According to DFT-r2SCAN, Au1 Gd3 Mg3 Tl2 [P-62m] has a mean atomic volume of 24.9 A^3/atom.